| Formula | Symmetry | Case | Method | Remark | ⁹¹Zr anisotropic hyperfine coupling constant b (A∥ = a + 2b) [MHz] |
|---|---|---|---|---|---|
| monoclinic ZrO$_2$ | P2$_1$/c | vacancy–niobium defect pair (VO–NbZr), charge -2, spin 1/2, on the O site with 4 Zr at a mean 2.21 Å, about C1 symmetry, nucleus: Zr with 7 O at 2.05 to 2.28 Å, 3.47 Å from the atom with the most spin | PBEsol on HSE06 geometries | hardly checked against measurements for such a metal; the isotropic part lacks core polarization | 0.51 |